* α-gallium oxide [R-3c], S$_{O}$: DFT (r2SCAN) (remark: this charge state isn't settled) μ_S in the PAW sphere at defect charge state q = +5 0.38 Bohr magnetons